With r2SCAN, we obtain for Y3Ag2Al7 (R-3m) a density of 4.80 g/cm³, an energy above competing phases of -30 meV/atom, a cohesive energy of 4.10 eV/atom and a states at Fermi level of 0.35 per eV per atom.